DFT results

We ran PBEsol on HSE06 geometries on the complex formed by a missing oxygen atom and substitutional tin on the silicon site (VO–SnSi) in α-quartz SiO2 (charge -1, spin 1/2, about C1 symmetry, nucleus: Sn with 3 O at 2.02 to 2.04 Å, part of the defect and with the most spin) and found that its net spin within the atom's Voronoi cell is 0.330 electrons.

When solid Hf(C5H4Me)2Cl2 (molecular crystal, space group Pnma, 4 formula units per primitive cell) is calculated with rev-vdW-DF2 (remark: this method missed its lab check on differences between like compounds), the ZPE(gas) − ZPE(crystal) is -3.6 kJ mol⁻¹.

We ran CCSD(T)//PBE0-D3(BJ) on the gas-phase reaction TiF(NMe2)3 → TiF(NMe2)2 + NMe2 (remark: not checked against measurements) and found that its BDE at 298 K is 342.9 kJ mol⁻¹.

We ran r2SCAN+rVV10 on the reaction Si-OH + H2O → Si-OH + H2O of one molecule with one Si-OH bond in OH-containing amorphous SiO2 (OH/Si molar ratio 1/6, cell composition Si36O75H6) (single reaction site chosen for low E_product, 1.62 Å bond, first shell of attacked Si: 4 O, of leaving O: 1 H and 1 Si, θ(Si–O–H) = 116°) (remark: barely checked against measurements; the glass is a bond-switching model; probably about 0.2 eV too low, to judge by coupled cluster on molecules; leaves out any barrier to the bond's final parting) and found that its transition-state energy relative to the gas-phase molecule and pristine glass is 0.83 eV and its barrier to reaction from the molecule's energetically most favourable state beside the bond is 0.92 eV.

We ran r2SCAN-D4//ωB97X-D3(BJ) on the gas-phase reaction Hf(CH3O)(MeCp)2(CH3) + C6H5OH → Hf(OC6H5)(CH3O)(MeCp)(CH3) + MeCpH (second reactant: a molecular model of a phenolic hydroxyl; surface modeled: an oxidised carbon mask, or a resist; MeCpH: 1-methylcyclopentadiene) (remark: not checked against measurements) and found that its reaction enthalpy ΔH_r (298 K) is -18.2 kJ mol⁻¹.

We ran ωB97M-V//r2SCAN+rVV10 with a CCSD(T) cluster correction on the reaction SiH2Cl* + H* → SiH2* + HCl(g) (elimination from an adsorbed fragment; the group's Cl leaves with the other site's H, and its Si atom bonds to that site) at neighbouring atoms of two dimers in one row (Si-SiH2Cl and Si-H) on Si(001)-(2×1):H surface, apart from the reacting sites (A = 2.36 nm² per surface cell) (remark: not checked against measurements) and found that its reaction energy to the separated products is 2.12 eV, its ΔE_rxn (adsorbed products, before desorption) is 1.94 eV and its E_des of the gaseous product is 0.18 eV.

We ran r2SCAN-D4/SMD//B3LYP-D4 on Nb–N bond cleavage in NbO(OH)2-NHNbO(OH)2 (a cluster model of an oxidized niobium nitride surface) by HF2⁻ in aqueous solution (extra explicit waters: 3, etchant: 1 M, path: new group binds to the metal first) (remark: this method missed its lab check; the metal has fewer neighbors than in many solids, so may react far more easily than its film; the metal may hold too few waters; ωB97M-V's barriers on metals are below measured ones; forms with a further bridge, which can be much lower, were left out) and found that its Gibbs free energy barrier at 25 °C (largest rise from the reactants or any preceding minimum) is 28.1 kJ mol⁻¹ and its log10 of the Eyring rate constant per bond (s⁻¹) at 25 °C and 1 M etchant is 7.9.

We ran GGA-PBEsol on the polar Pca2₁ phase of Hf0.5Zr0.5O2 with 3.12 cat.% Ca and compensating vacancies on 1.56% of O sites (ε = -3% (biaxial), (001) film, Zr16Hf15CaO63 SQS supercell, uniform P reversal, spacer and polar layers trading places) (remark: the same calculation in r2SCAN+rVV10 missed its lab check; real films switch at far lower fields) and found that its intrinsic coercive field from the maximum slope of the switching path, forward is 10.2 MV/cm and its E_c,int from the path's maximum slope, backward direction is 9.7 MV/cm.

When the aqueous conversion of [Cd(NO3)(H2O)5]⁺ (distorted pentagonal bipyramidal, singlet, ligand bound by 2 O) to [Cd(NO3)(H2O)4]⁺ (octahedral, singlet, ligand bound by 2 O) (balanced by liquid water; ligand, in any protonation state: nitrate) is calculated with LC-ωPBE-D3(BJ)/SMD//B3LYP-D4 with no outer waters (remark: not checked against measurements), the standard Gibbs free energy change at 25 °C is 3.4 kJ mol⁻¹.

We ran HSE on a missing germanium atom (VGe) in zinc-blende Si0.5Ge0.5 in F-43m (an ordered alloy, charge -1, spin 1/2, about Cs symmetry, nucleus: Si with 3 Ge at 2.42 to 2.47 Å, 3.33 Å from the atom with the most spin) (remark: a lower, rearranged state exists; the state is in doubt; the ground state is unsure; the isotropic part lacks core polarization) and found that its ²⁹Si HFC A_xx (principal value of smallest magnitude) is -342 MHz, its intermediate-magnitude principal value of the ²⁹Si hyperfine tensor is -346 MHz and its silicon-29 hyperfine interaction along the principal axis of strongest coupling is -400 MHz.

We ran HSE06 on r2SCAN geometries on a Ga atom (bonded to 5 O; 3.24 Å from the defect) at an O vacancy holding two H (charge 0; as two H on metals; the missing O was bonded to 1 In and 2 Ga; nearest metals Ga at 1.9 Å, In at 2.4 Å, In at 3.1 Å, Ga at 3.3 Å and Ga at 3.4 Å) in a-InGaO (In:Ga = 1:2) (remark: such values missed their lab check; a learned potential made the glass; includes a lasting rearrangement of the glass) and found that its ⁷¹Ga C_Q is -10.4 MHz.

When the gas-phase reaction WOF4 + CH3OH → WO(CH3O)F3 + HF is calculated with ωB97X-D3(BJ), the new W–O bond length in the first product is 1.84 Å, the Mayer bond order between the newly bonded W and O atoms in the first product is 1.18, the Hirshfeld partial charge on the W atom of the first product is 0.95 e, the d(H–F) of the new bond in the second product is 0.93 Å and the MBO of the newly formed H–F bond in product 2 is 0.97.